DFT results

NiAl (nickel monoaluminide) (space group Pm-3m), substrate-free layer, 1.29 nm thick, parallel to the (100) plane, 9 atomic layers, Al-terminated on both sides, ordered H adlayer of 6.1 atoms/nm² on the top surface, T = 300 K, transport along [010] | RPBE on rescaled r2SCAN geometries (remark: not checked against measurements) | ballistic conductance per unit width at E − E_F = -0.2 eV: 14.0 G₀/nm | ballistic conductance per unit width at E − E_F = -0.1 eV: 14.3 G₀/nm | ballistic conductance per unit width at E − E_F = +0.1 eV: 13.9 G₀/nm | ballistic conductance per unit width at E − E_F = +0.2 eV: 13.6 G₀/nm
TiSi2 (titanium disilicide) (space group Fddd), substrate-free layer, 1.07 nm thick, parallel to the (001) plane, a shortest and c longest, 5 atomic planes, 5.1 ordered H adatoms per nm² on the top side, I ∥ [1-10] at 300 K | r2SCAN meta-GGA (remark: not checked against measurements) | ballistic conductance per unit width G/W: 4.43 G₀/nm | ballistic conductance normalised to cross-sectional area: 0.322 ×10¹⁵ S/m² | ballistic conductance per area normalized to the bulk value: 0.518 | conductivity normalised by its bulk value at the same constant τ: 0.282
CH3CH(CH3)OH(a) → CH3CH(CH3)O(a) + H(a) on the Cu(111) facet | rev-vdW-DF2 | TS O···H distance (bond cleavage): 1.40 Å | transition-state imaginary-mode wavenumber with immobile slab atoms, sign dropped: 1246 1/cm | Q_ads^TS (Bader, net): -0.39 e | ZPVE correction to the forward barrier height: -0.21 eV
reaction I2* → 2 I* on Si-terminated NiSi2(111) | RPBE//rev-vdW-DF2 (remark: no saddle was found on the path; the top lies below the separated reactants or products) | energy of the highest point on the proposed path relative to the adsorbed reactant: -0.11 eV | E_max(proposed path) − E(gas-phase reactant): -0.55 eV
step Ni(CH3N(CH3)CH2C(CH3)O)* → Ni* + CH3N(CH3)CH2C(CH3)O* on the (111) face of NiSi, Ni/Si-terminated | RPBE//rev-vdW-DF2 (remark: this method puts whole depositions too far uphill) | energy change of the surface reaction, each species adsorbed on its own: -0.16 eV
amorphous In-Ga oxide (In:Ga = 1:5), O atom (neighbours Ga at 1.83 Å (which has 4 O), Ga at 1.85 Å (4 O), In at 2.18 Å (5 O); 3.12 Å from the defect) at an O vacancy (charge +1; the missing O was bonded to 1 In and 2 Ga; nearest metals Ga at 2.1 Å, In at 2.1 Å, Ga at 2.6 Å, Ga at 2.9 Å and Ga at 3.4 Å) | r2SCAN meta-GGA (remark: a learned potential made the glass; it may ionize in a larger cell; this form is never the stable one in HSE06) | integrated s spin density within the atom's PAW sphere: 0.007 electrons | p-orbital spin population in the atom's PAW sphere: 0.013 electrons
Mo2N (dimolybdenum nitride) (space group I41/amd), Mn diffusion by exchange with a vacancy, substitutional on the Mo site, paired with V_Mo | RPBE on r2SCAN geometries (remark: the same calculation in r2SCAN missed its lab check; the host's order may not be its lowest; the perfect host can distort, which makes this less sure; the ideal crystal is unstable in this method; may not be converged with the cell's size; a lower path may be missing) | activation energy of diffusion at a fixed vacancy concentration: 2.57 eV
amorphous Ga-Zn oxide (Ga:Zn = 5:1), Ga atom (bonded to 4 O at 1.78 to 1.90 Å), defect-free, quenched sample 1 | r2SCAN meta-GGA (remark: such values missed their lab check; a learned potential made the glass; the sign means little, as η is near 1) | quadrupole interaction constant C_Q of the ⁷¹Ga nucleus: -16.3 MHz | asymmetry parameter of the nuclear quadrupole interaction: 0.94
low-density a-InGaZnO4 model with ρ = 5.24 g·cm⁻³, Zn atom (bonded to 4 O; 2.44 Å from the defect) at an O vacancy (charge +2; the missing O was bonded to 1 In, 1 Ga and 1 Zn; nearest metals Ga at 2.1 Å, In at 2.4 Å, Zn at 2.4 Å, Zn at 2.8 Å and In at 3.2 Å) | HSE06 on r2SCAN geometries (remark: such values missed their lab check; a learned potential made the glass) | ⁶⁷Zn quadrupolar coupling constant C_Q: 37.9 MHz
initially bare bixbyite Y2O3(111), after replacing 4.6 O per nm² by 2 Cl each, reaction O(surface) + Cl2(g) → 2 Cl(surface) + 1/2 O2(g), 1.94 nm² cell | RPBE//r2SCAN+rVV10 (remark: not checked against measurements; a rebuilt layer, which a real surface needn't reach) | integral reaction energy at this coverage, averaged from zero coverage: -1.14 eV
amorphous multicomponent oxide with In, Ga and Zn cations in a mole ratio of 1:4:1, O atom (bonded to 1 In and 2 Ga; 3.28 Å from the defect) at interstitial H (charge -1; as H on metal; nearest metals Ga at 1.6 Å, Ga at 2.5 Å, In at 2.7 Å, Ga at 2.9 Å and Ga at 3.4 Å) | HSE06 on r2SCAN geometries (remark: such values missed their lab check; a learned potential made the glass; usually not the lowest form at this charge) | ¹⁷O C_Q: 5.33 MHz
SiO on the Al/Ir-terminated (110) surface of IrAl | RPBE//rev-vdW-DF2 (remark: the same calculation in rev-vdW-DF2 missed its lab check; a pose that displaces a surface atom is lower) | adsorption energy (negative values indicate binding): -2.46 eV | reaction energy to form it from the gases H2O, SiH4 and H2: -1.10 eV